{"formula": "wurtzite-derived Mg2PN3", "xc": "r²SCAN+rVV10", "bulk modulus B_0 [GPa]": 164}
{"formula": "scandium aluminate", "sg": "Pm-3m", "xc": "DFT (r2SCAN)", "electronic part of the relative permittivity at the r²SCAN level": 5.81}
{"formula": "CeRh2B2C(110) slab", "sg": "I4/mmm", "xc": "DFT (r2SCAN)", "E_surf [J m⁻²]": 1.9}
{"formula": "Fe8Ga", "sg": "R-3", "xc": "DFT (r2SCAN)", "remark": "not an altermagnet", "spin polarisation of the current along its most favourable direction [%]": 0.00, "maximal altermagnetic spin-splitting energy [eV]": 0.00, "mean altermagnetic band splitting [eV]": 0.000}
{"formula": "BaNi2(AsO4)2", "sg": "R-3", "xc": "r²SCAN+U", "ρ_calc [g/cm3]": 5.26, "decomposition energy (negative if stable) [meV per atom]": -30}
{"formula": "Sr2TeF2", "sg": "P-3m1", "case": "gap: HSE06, wavelength: 589, thickness: 500", "xc": "r²SCAN with independent particles and HSE06's gap, at long wavelengths", "static refractive index in the independent-particle approximation": 1.94, "zero-frequency birefringence at the independent-particle level": 0.054}
{"formula": "YIn(PO4)2", "sg": "I-4m2", "xc": "DFT (r2SCAN)", "volume per atom [Å^3/atom]": 12}
{"formula": "Zn3MnS4", "sg": "I-42m", "case": "(102) surface", "xc": "r²SCAN+rVV10", "E_surf [J m⁻²]": 0.7}
{"formula": "NaCuTiS3", "sg": "Pnma", "xc": "hybrid DFT (HSE06)", "calculated energy gap [eV]": 1.0}
{"formula": "dicobalt boride", "sg": "I4/mcm", "xc": "DFT (r2SCAN)", "ρ_calc [g/cm3]": 8.29, "decomposition energy (negative if stable) [meV per atom]": 11, "cohesive energy [eV/atom]": 5.40, "density of states at the Fermi energy [per eV per atom]": 0.41, "observed": "density 8100 kg/m³"}
{"formula": "gallium monoxide", "sg": "Imm2", "xc": "DFT (r2SCAN)", "ΔH_f [eV/atom]": -1.7}
{"formula": "half-Heusler LiMgSb", "sg": "F-43m", "xc": "diffusion Monte Carlo on cohesion (with LDA's fixed nodes)", "cohesive energy E_coh from diffusion quantum Monte Carlo [eV/atom]": 2.61}
{"formula": "Y2Ru", "sg": "P2_1/m", "case": "spin-unpolarized", "xc": "DFT (r2SCAN)", "ΔH_f [eV/atom]": -0.3}
{"formula": "V6Mo5Al", "sg": "Immm", "xc": "DFT (r2SCAN)", "ΔH_f [eV/atom]": -0.2}
{"formula": "Ba2SrTeO6", "sg": "R-3", "xc": "derived from diffusion Monte Carlo on cohesion (with LDA's fixed nodes) and from the RPA on formation and cohesion (on r²SCAN's orbitals)", "RPA underestimation of the cohesive energy [eV/atom]": 0.09}
{"formula": "CdAsP", "sg": "I2_12_12_1", "xc": "an optimally tuned hybrid (PBE-based, with a spin-orbit correction)", "min. direct gap minus E_g (optimally tuned hybrid DFT) [eV]": 0.60}
{"formula": "Sm3GaO6", "sg": "Cmc2_1", "xc": "GW (G₀W₀@HSE06)", "remark": "4f levels left out", "calculated energy gap [eV]": 6.3}
{"formula": "Y3RuGe2", "sg": "Pnma", "xc": "DFT (r2SCAN)", "ρ_calc [g/cm3]": 6.17, "decomposition energy (negative if stable) [meV per atom]": 46, "cohesive energy [eV/atom]": 5.21, "density of states at the Fermi energy [per eV per atom]": 0.58}
{"formula": "Cu2MgSiTeSe3", "sg": "Cm", "case": "compare: mixture", "xc": "BEEF-vdW", "E_f (BEEF-vdW) [eV/atom]": -0.451, "standard deviation σ_BEEF of the formation energy E_f [eV/atom]": 0.078, "spread in the energy relative to the mixture of competing phases [meV per atom]": 47, "fraction of the ensemble in which it is lower in energy than the mixture of competing phases [%]": 13}
{"formula": "Ga-1212 (Sr2YCu2GaO7)", "case": "(110) surface plane", "xc": "DFT (r2SCAN)", "remark": "may be polar", "E_surf [J m⁻²]": 1.2}
{"formula": "LaGaTe2", "sg": "P2_1/m", "xc": "r²SCAN+rVV10", "volume per atom [Å^3/atom]": 29}
{"formula": "Ti2Cr3Pt3(112) slab", "sg": "Pmmm", "xc": "DFT (r2SCAN)", "E_surf [J m⁻²]": 2.0}
{"formula": "sodium magnesium hydride", "sg": "Pnma", "xc": "DFT (r2SCAN)", "bulk modulus B_0 [GPa]": 41}
{"formula": "Th5Ni6", "sg": "Cmmm", "xc": "the RPA on the volume (on r²SCAN's orbitals)", "RPA atomic volume [Å^3/atom]": 21.01}
{"formula": "In2Te", "sg": "P-3m1", "xc": "DFT (r2SCAN)", "ΔH_f [eV/atom]": -0.3, "observed": "In2Te (phase not stated): formation enthalpy -19 kcal/mol (298 K)"}
{"formula": "A-site-ordered perovskite CCTO(100) slab", "xc": "DFT (r2SCAN)", "remark": "may be polar", "E_surf [J m⁻²]": 1.3}
{"formula": "perovskite manganese(II) titanate", "xc": "r²SCAN+U", "ρ_calc [g/cm3]": 4.84, "decomposition energy (negative if stable) [meV per atom]": 51, "observed": "MnTiO3 (pyrophanite, R-3): density 4.54 g/cm³"}
{"formula": "Cr3RhN", "sg": "Pm-3m", "xc": "PBEsol+DMFT at 600 K with a fixed double counting, paramagnetic", "paramagnetic DMFT band gap [eV]": 0.0, "DMFT mass enhancement": 2.75, "coefficient of the T-linear electronic heat capacity per formula unit in DMFT [mJ/(mol K²)]": 54.4, "largest equal-time local moment along one axis in DMFT [Bohr magnetons]": 2.56, "largest long-time local moment (z component, paramagnetic DMFT) [Bohr magnetons]": 1.50}
{"formula": "Mo3B2", "sg": "P4/mbm", "xc": "DFT (r2SCAN)", "volume per atom [Å^3/atom]": 11}
{"formula": "Fe13Ge3", "sg": "Pm-3m", "xc": "DFT (r2SCAN)", "ΔH_f [eV/atom]": 0.0}
{"formula": "beta-tellurium trioxide", "xc": "r²SCAN+rVV10, harmonic", "r2SCAN-calculated lowest optical vibrational frequency at Γ (minus sign for imaginary modes) [cm⁻¹]": 227, "ω_max(Γ) (r2SCAN, no LO-TO splitting) [cm⁻¹]": 849, "lowest phonon frequency at cell-doubling wave vectors from r2SCAN (negative values denote imaginary modes) [cm⁻¹]": 95, "r2SCAN most negative phonon frequency (0 if no imaginary modes) [cm⁻¹]": 0, "ω_max (r2SCAN) [cm⁻¹]": 878, "average phonon frequency (r2SCAN) [cm⁻¹]": 424}
{"formula": "Hg2Cd2TeS3", "sg": "C2", "xc": "G₀W₀@r²SCAN (with r²SCAN's spin-orbit coupling added)", "calculated smallest direct gap from G0W0 with spin-orbit coupling [eV]": 0.96, "calculated G0W0+SOC direct–fundamental gap difference [eV]": 0.00}